Calculated properties

LDA run on AsIn2P(11-20) surface [R3m, No. 160], slab thickness = 4.3 Å finished: EA = 3.72 eV
PBE run on Al3B2GaN6 [Cm, No. 8] finished: a-axis length = 11.08 Å, lattice parameter b = 2.926 Å, cell parameter along the c axis = 7.536 Å
PBE run on As3GaIn4P2 [Cm, No. 8], neutral In vacancy defect (site 4 of 4), supercell of 30 atoms (remark: doubtful: the moment doesn't fit the electron count, so bands are partly filled on this k-mesh) finished: net spin magnetization integrated over the cell = 0.556 μB, maximum local spin moment = 0.103 μB
LDA run on K2Li8NbO10Ta [P1, No. 1] finished: harmonic average of the effective mass of holes over crystal directions = 2.158 m_e, formation energy referenced to the P-1 phases of KLi4NbO5 and KLi4TaO5 = -0.075 meV atom⁻¹
LDA run on gallium(III) phosphide [P3m1, No. 156], Ga-site Hg, 1/18 substitution (remark: doubtful: it includes the strain energy of another functional's geometry) finished: substitution energy = 1.66 eV
rSCAN run on Cu4GeMn2S8Si [Pm, No. 6] (remark: doubtful) finished: electron effective mass = 1.16 m_e
PBEsol run on TaNbC [P3m1], (11-20) surface, 7.8 Å film finished: vacuum work function = 3.60 eV
PBEsol run on MgAs2O6 [P42/mnm], (100) surface, 4.5 Å film finished: calculated Eg = 2.52 eV
WC run on In3AsSb2 [I-4m2], (100) surface, 4.5 Å film (remark: doubtful: it includes the strain energy of another functional's geometry) finished: surface formation energy = 0.38 J/m2
PW91 run on vanadium(IV) sulfide [P-3m1, No. 164], isolated sheet, 3-layer stack finished: vacuum work function = 5.43 eV
PBE run on Si2GeSn [P3m1], (11-20) surface, 4.1 Å film, hydrogen-capped finished: EA = 2.74 eV
PBE run on fluorite-type platinum dialuminide(111) surface, slab thickness = 3.4 Å finished: vacuum work function = 4.32 eV
PBE+D3(BJ) run on In2SSe [P-6m2, No. 187], Se-site Sb, 12.5% Sb doping finished: a-axis length = 3.944 Å, volume change per atom = 1.351 %
MACE-MPA-0 (machine-learned potential) run on CHf4N6SiZr4 [P2/m, No. 10] finished: G_Hill = 114.2 GPa, Hill-averaged Young's modulus = 293.0 GPa, max. Γ phonon freq. (computed cell) = 509.3 1/cm, ν (Hill average) = 0.282, longitudinal sound velocity vl (polycrystalline) = 6.223 km/s, aggregate shear-wave velocity VS = 3.426 km/s
HSE06@PBE run on MgCdSSe [P3m1], (11-20) surface, 8.3 Å film finished: calculated Eg = 3.22 eV
PBE run on GeO4Si(010) surface [Cmmm, No. 65], slab thickness = 6.1 Å finished: valence band maximum below the vacuum level = 7.94 eV